compound & case & functional & remark & net Mo atom uptake per ALD cycle at 100 °C [atoms/nm²] & net Mo atom uptake per ALD cycle at 200 °C [atoms/nm²] \\
\hline
thermal ALD of Mo on Mo(111) from Mo((CH3)3CN)2(N(CH3)2)2, then O2, then H2 & doses: 10 Pa for 2 s then 100 Pa for 10 s then 100 Pa for 10 s, with 5 s purges & a mean-field microkinetic model on RPBE//rev-vdW-DF2 (worse than guessing on published processes) & this model missed its lab check; the model has no sink for the precursor's carbon, so any that stays limits growth; saturation is unsure, as dense layers rebuild the surface; no growth of Mo, with solid Mo4O11 favoured; that may be false, as this functional puts deposition too far uphill & 0.00 & 0.00 \\